DFT results

Q: What does GW (G0W0@PBE) give for rutile SnO2 (space group P42/mnm)?
A: The theoretical VBM–CBM gap is 2.40 eV.
In the lab, SnO2 (P42/mnm) shows a band gap of 3.7 eV (n-type).